Calculated properties

tungsten iron cobalt antimonide WFeCo₂Sb₂ [Pmma], neutral V_Co defect (next to 2 Fe, 5 Sb and 4 W), supercell of 24 atoms by GGA-PBEsol -> mean outward relaxation of the nearest neighbours around the defect -0.015 Å, maximum change in position of a host atom 0.222 Å
ordered Ta₀.₅Nb₀.₅Co₃ [P4/mmm], neutral V_Co defect (next to 8 Co and 4 Nb), supercell of 32 atoms by GGA-PBE -> mean outward relaxation of the nearest neighbours around the defect -0.015 Å, maximum change in position of a host atom 0.068 Å
Ti5SnN6 [C2/m], neutral N vacancy (next to 2 Sn and 4 Ti), 24-atom cell by GGA-PBE -> mean outward relaxation of the nearest neighbours around the defect -0.025 Å, maximum change in position of a host atom 0.186 Å
ordered Ta₀.₅Nb₀.₅P [Cm], neutral V_Nb defect (site 1 of 2), supercell of 24 atoms by GGA-PBE -> mean outward relaxation of the nearest neighbours around the defect -0.030 Å, maximum change in position of a host atom 0.076 Å
CSi3 [P-4m2], neutral C vacancy, 32-atom cell by GGA-PBEsol -> mean outward relaxation of the nearest neighbours around the defect -0.161 Å, maximum change in position of a host atom 0.295 Å
barium lead aluminum telluride BaPbAl₄Te₈ [P422], neutral V_Te defect, supercell of 28 atoms by GGA-PBE -> mean outward relaxation of the nearest neighbours around the defect -0.248 Å, maximum change in position of a host atom 0.407 Å
Cu4InGa3O8 [C2/m], neutral Ga vacancy (site 1 of 2), 32-atom cell by LDA -> mean outward relaxation of the nearest neighbours around the defect 0.163 Å, maximum change in position of a host atom 0.222 Å
bismuth aluminum oxide Bi₂Al₄O₉ [Pbam], neutral V_Bi defect, supercell of 30 atoms by GGA-PBEsol -> mean outward relaxation of the nearest neighbours around the defect 0.222 Å, maximum change in position of a host atom 0.535 Å
InGaNAs [P3m1], neutral V_As defect, supercell of 36 atoms by r²SCAN -> mean outward relaxation of the nearest neighbours around the defect -0.137 Å, maximum change in position of a host atom 0.322 Å
Li-Zn compound LiZn₃ [P6₃/mmc], neutral V_Zn defect, supercell of 24 atoms by r²SCAN -> mean outward relaxation of the nearest neighbours around the defect -0.013 Å, maximum change in position of a host atom 0.135 Å
BaPt2S3 [P41212], neutral Ba vacancy, 24-atom cell by GGA-PBE -> mean outward relaxation of the nearest neighbours around the defect 0.013 Å, maximum change in position of a host atom 0.294 Å
In₃Al₃N₄P₂ [P3m1], neutral In_Al defect (next to 3 N and 1 P), supercell of 36 atoms by r²SCAN -> mean outward relaxation of the nearest neighbours around the defect 0.242 Å, maximum change in position of a host atom 0.257 Å